Simulation summary

SrCa3Sb8 (strontium calcium antimonide) in Cm, #8 by PET-OMat-S (machine-learned potential) -> shear sound speed (polycrystalline) 1.804 km s⁻¹, θ_D^el 192.1 K
intermetallic Mg2CuIn in Cmmm, #65 by r²SCAN+rVV10 -> formation energy from the elements 0.00 eV per atom
Cd2GeO4 in I-42m, #121 by r²SCAN+D3(BJ)-ATM -> calculated bandgap energy 1.96 eV; vs experimental value: Cd2GeO4 (amorphous): optical gap = 3.4 eV
intermetallic V2RuNiSn2 in I-42d, #122, lattice fixed to that of Ta2RuNiSn2 by r2SCAN (remark: without LO-TO splitting) -> highest optical phonon frequency at Γ 248 1/cm